C6H6In2F2O4 (P-1); r2SCAN+D3(BJ) (remark: doubtful); hole effective mass mh* harmonically averaged over directions 3.428 m_e
Sr2AgO2I (R-3m), on the lattice of Sr2AgO2Br; r2SCAN; hole effective mass mh* harmonically averaged over directions 0.711 m_e; optical transition energy (median) 7.384 eV
HgAlN3O6 (R3); SG4; hole effective mass mh* harmonically averaged over directions 3.895 m_e
TiMnO4 (P21/c), +2% biaxial (001) strain at constant perpendicular cell length; r2SCAN; hole effective mass mh* harmonically averaged over directions 2.334 m_e; highest spin moment of any atom 2.786 Bohr magnetons; strain energy 11.99 meV per atom; average in-plane stress (tensile positive) 9.873 GPa
ordered Mg0.5Cd0.5Cl (C2/m); LDA; hole effective mass mh* harmonically averaged over directions 0.359 m_e
RbKNaSb (P-6m2); PBEsol; hole effective mass mh* harmonically averaged over directions 0.688 m_e; polycrystalline shear modulus in the Voigt-Reuss-Hill approximation 9.05 GPa; aggregate Young's modulus Y (VRH) 22.43 GPa; relative total energy (P-3m1 phase taken as zero) 4.12 meV per atom; Poisson's ratio from the Hill-averaged bulk and shear moduli 0.239
MoSe2 (P-6m2), at a pressure of 1.5 GPa; mTASK; hole effective mass mh* harmonically averaged over directions 1.171 m_e; optical transition energy (median) 4.442 eV; vs measured: MoSe2 (phase not stated): hole mass = 0.67 m_e (monolayer, spin-resolved, lighter of two spin-split valence bands)
KGeBiI6 (P312); MS0 (remark: doubtful); hole effective mass mh* harmonically averaged over directions 5.720 m_e
As2SeOBr2 (Pm); rev-vdW-DF2; hole effective mass mh* harmonically averaged over directions 1.220 m_e
BaAl2SnO6 (R-3); PBEsol; hole effective mass mh* harmonically averaged over directions 1.729 m_e
CO2 (C2/c), at a pressure of 1.5 GPa; HSE06+D3(BJ) (remark: doubtful); hole effective mass mh* harmonically averaged over directions 2.654 m_e
Rb2Ag2ZrSe4 (C222), at a pressure of 2 GPa; PBEsol; hole effective mass mh* harmonically averaged over directions 0.821 m_e; optical transition energy (median) 4.718 eV
rhombohedral BiAlO3; MS2; hole effective mass mh* harmonically averaged over directions 2.102 m_e
CuAlTe2 (I-42d), +3% (001) biaxial strain; GLLB-SC; hole effective mass mh* harmonically averaged over directions 0.311 m_e
In4GaPAs4 (Imm2); r2SCAN (remark: doubtful: the gap is so narrow that the bands may be inverted); hole effective mass mh* harmonically averaged over directions 0.057 m_e
ordered Mg0.125Zn0.875O (Cm); PBEsol; hole effective mass mh* harmonically averaged over directions 0.536 m_e
Al5P2As2Sb (R3m); PBEsol (remark: doubtful: the gap is so narrow that the bands may be inverted); hole effective mass mh* harmonically averaged over directions 0.279 m_e
Pb4S3Te (C2/m), +1.5% uniaxial strain along [100], other dimensions held; PBEsol (remark: doubtful); hole effective mass mh* harmonically averaged over directions 0.126 m_e
Ti2SiGeO8 (I-4m2); PBEsol; hole effective mass mh* harmonically averaged over directions 2.000 m_e; polycrystalline shear modulus in the Voigt-Reuss-Hill approximation 91.25 GPa; aggregate Young's modulus Y (VRH) 241.4 GPa; C11 365.3 GPa; C12 119.7 GPa
Cd5BeS5Se (Cm); PBEsol; hole effective mass mh* harmonically averaged over directions 0.373 m_e
Sr2UNiO6 (Fm-3m); r2SCAN (remark: doubtful); hole effective mass mh* harmonically averaged over directions 1.555 m_e; polycrystalline shear modulus in the Voigt-Reuss-Hill approximation 54.71 GPa; aggregate Young's modulus Y (VRH) 144.6 GPa; C11 220.6 GPa; C12 92.06 GPa; C44 49.12 GPa
monoclinic benzene (C6H6), -1.5% (001) biaxial strain; r2SCAN+D3(BJ) (remark: doubtful); hole effective mass mh* harmonically averaged over directions 2.366 m_e
SrZrTi2O7 (C2), constrained to the CaZrTi2O7 lattice; r2SCAN-L; hole effective mass mh* harmonically averaged over directions 2.221 m_e
Pb5CdS3Te3 (P3m1); r2SCAN; hole effective mass mh* harmonically averaged over directions 0.379 m_e; optical transition energy (median) 2.688 eV
C16H22N2O4S (P1), at a pressure of 4 GPa; optB88-vdW; hole effective mass mh* harmonically averaged over directions 0.804 m_e
Ba2Lu2O5 (P4/mmm); HISS+SOC (remark: doubtful); hole effective mass mh* harmonically averaged over directions 1.297 m_e
YTaO4 (Cmc21); optPBE-vdW (remark: doubtful); hole effective mass mh* harmonically averaged over directions 2.219 m_e
Na2InBiI6 (R3); rSCAN; hole effective mass mh* harmonically averaged over directions 0.455 m_e
C8H18N2S4 (C2/m); LDA; hole effective mass mh* harmonically averaged over directions 2.657 m_e
GaAlSe3 (Cmc21), +2.4% (010) biaxial strain; rev-vdW-DF2; hole effective mass mh* harmonically averaged over directions 0.372 m_e; strain energy 10.70 meV per atom; average in-plane stress (tensile positive) 3.034 GPa
SO3 (Ama2); HSE06+D3 (remark: doubtful); hole effective mass mh* harmonically averaged over directions 6.715 m_e
BeSe (P63/mmc), at a pressure of 4 GPa; PBEsol; hole effective mass mh* harmonically averaged over directions 0.389 m_e